Computed values

A (100)-oriented film of Sr2NiO3Cl (about 8 Å thick, with V for the outermost Ni) was studied in hybrid DFT (HSE06), where its largest spin moment on one atom equals 1.655 μB.
Within DFT (PBEsol), V substituting for Hf in NaBiHf2O6 (C2/m) (1 in 6) (remark: doubtful: differences from other cells or methods may come from unequal k-meshes, smearings or other settings) is found to have a largest spin moment on one atom of 0.714 μB.
Ruddlesden-Popper Sr3Mn2O7 was studied in DFT (r2SCAN) (remark: not the ground state), where its largest spin moment on one atom equals 2.562 μB.
A neutral Fe vacancy defect (Vac_Fe) (7-fold site) in Y3Fe8Ni (R-3m, no. 166) (36-atom cell) was studied in HISS, where its largest spin moment on one atom equals 3.011 μB.
The (001) face of Cd2CuP2O8 (P-1, no. 2) (6.5 Å film) was studied in r2SCAN+D3(BJ)-ATM, where its largest spin moment on one atom equals 0.693 μB.
Within HISS, the (001) face of cubic V4GaSe8 (15.1 Å film) is found to have a largest spin moment on one atom of 2.048 μB.
Within AK13, Mg3NiO4 (Cmmm, no. 65) is found to have a largest spin moment on one atom of 1.638 μB.
Ca2AlCrF10 (P-1, no. 2) was studied in hybrid DFT (HSE06), where its largest spin moment on one atom equals 2.853 μB and its energy of mixing from CaCrF5 and CaAlF5 in the C2/c structure equals 0.747 meV/atom.